Calculated properties

Within BLYP, a (001) film of FeCoNi (about 12 Å thick (on the ordered crystal's own axes), with Pd for the outermost Fe) is found to have a total magnetic moment per atom of 1.3 μB per atom. VWO5 in Pm was studied in HSE03, where its total magnetic moment per atom equals 0.1 μB per atom. the (110) Fe2PtNi surface in Pmmm (4.2 Å thin film) was studied in optB88-vdW, where its total magnetic moment per atom equals 1.8 μB per atom. Within LDA, the (110) L10 CoNi surface in P4/mmm (5.1 Å thin film) is found to have a total magnetic moment per atom of 1.2 μB per atom. the (111) face-centered cubic nickel surface (4.0 Å thin film) was studied in GGA-PBEsol, where its total magnetic moment per atom equals 0.7 μB per atom. Within LDA, the (11-20) cobalt monoaluminide surface in R-3m (9.4 Å thin film) is found to have a total magnetic moment per atom of 0.3 μB per atom. Within AM05, the (111) CoPd3 surface in Pm-3m (4.5 Å thin film) is found to have a total magnetic moment per atom of 0.8 μB per atom. Within GGA-PBE, Fe2Co2Ni in Imm2 is found to have a total magnetic moment per atom of 1.8 μB per atom. Within GGA-PBEsol, the (100) CoNiCu2 surface in I-4m2 (3.5 Å thin film) is found to have a total magnetic moment per atom of 0.5 μB per atom. Within GGA-PBE, Na2NiCl4 in Pbam is found to have a total magnetic moment per atom of 0.3 μB per atom. A nanosheet of CdI2-type iron diiodide (4 layers thick) was studied in r²SCAN (remark: not the ground state), where its total magnetic moment per atom equals 1.3 μB per atom. Within LDA, VMnB in Fmmm is found to have a total magnetic moment per atom of 0.2 μB per atom. Within GGA-PBE, CsCuCl2Br in Cmcm is found to have a total magnetic moment per atom of 0.0 μB per atom. HfTiNb4Mn2P4 in Pm was studied in GGA-PBE, where its total magnetic moment per atom equals 0.3 μB per atom. A (100) slab of Fe2Ni3 (t_film ≈ 7 Å, surface ∥ parent {211}_cubic, outermost Ni → Co) was studied in r²SCAN, where its total magnetic moment per atom equals 1.9 μB per atom. Within WC, TaV2Co6Ni3 in R-3m is found to have a total magnetic moment per atom of 0.2 μB per atom. Within rev-vdW-DF2, a nanosheet of FeNi2Br6 in C2/m (2 layers thick) is found to have a total magnetic moment per atom of 0.9 μB per atom. the (110) L10-ordered MnGa surface (7.7 Å thin film) was studied in GGA-PBE, where its total magnetic moment per atom equals 1.3 μB per atom. Within LDA, the (100) surface of tetragonal Fe2As in P4/nmm (5.5 Å film) is found to have a total magnetic moment per atom of 1.6 μB per atom. Within GGA-PBE, the (100) NiFe surface in C2/m (12.3 Å thin film) is found to have a total magnetic moment per atom of 1.7 μB per atom. Co2Cu in P2/m was studied in GGA-PBE, where its total magnetic moment per atom equals 1.1 μB per atom. A (111) slab of copper (≈10 Å thick, Cu → Ni substitution at the outermost Cu sites) was studied in GGA-PBE, where its total magnetic moment per atom equals 0.1 μB per atom. VPd3Ni2Si3 in Amm2 was studied in GGA-PBEsol, where its total magnetic moment per atom equals 0.1 μB per atom. Within PBEsol+U, a (100)-oriented surface of cesium trichlorochromate(II) in C2/m (18.6 Å thin film) (remark: not the ground state) is found to have a total magnetic moment per atom of 0.8 μB per atom.